crystal & system & functional & remark & stable charge with the Fermi level at the VBM of Si0.5Ge0.5 [e] & stable charge with the Fermi level at the CBM of Si0.5Ge0.5 [e] \\
\hline
a Ge vacancy near the interface of pseudomorphic Si0.5Ge0.5 on Si(001) & 0.7 Å into the Si0.5Ge0.5 from interface 1, at a site bonded to 1 Ge + 3 Si & TASK & one site in one model; shallow levels aren't counted; a nearby site is lower; a lower state of another sort isn't counted; includes a wider rearrangement of the stack & 0.00 & -2 \\
H_i near the SiO$_{2}$/Si$_{0.5}$Ge$_{0.5}$(001) interface, Si$_{0.5}$Ge$_{0.5}$ coherently strained to Si & distance from interface 1 8.4 Å into Si$_{0.5}$Ge$_{0.5}$, charge +1 structure bonded to 1 Ge + 1 Si, charge -1 structure bonded to 1 Si & HSE06 & one site in one model; shallow levels aren't counted & 1 & -1 \\
hydrogen interstitial (H_i) in the vicinity of the interface between HfO$_{2}$/SiO$_{2}$ and Si$_{0.5}$Ge$_{0.5}$(001) coherently strained to silicon & 6.7 Å into the Si0.5Ge0.5 from interface 1, the upper (001) face of Si0.5Ge0.5 against SiO2, bonded to 1 Ge + 1 Si at charge +1, bonded to 1 Si at charge -1 & r2SCAN & one site in one model; shallow levels aren't counted; includes a wider rearrangement of the stack; its depth differs with its charge & 1 & -1 \\